Calculated properties

At the PET-OMAD-S (machine-learned potential) level, BSb (space group F-43m) shows an atomic volume of 17.8 Å3/atom. According to PET-OMat-S (machine-learned potential), trigonal RuTaN₂ (space group P-3m1) has an atomic volume of 10.4 Å3/atom.